According to HSE06-D3(BJ)//r²SCAN+rVV10, the etch step (*Si)3Si• + C2F6(g) → (*Si)3SiF + CF3(CF2)(g) (the dangling bond taking F from C2F6) on Si(111) with one F bonded to every outermost Si atom (cell area 1.15 nm²) (remark: not checked against measurements) has an adsorption energy before reaction (negative if bound) of -0.20 eV, a reaction energy (from the separated reactants to the separated products) of -0.26 eV, a reaction energy (from the separated reactants to the adsorbed products, before desorption) of -0.39 eV and a desorption energy of the gaseous product of 0.13 eV.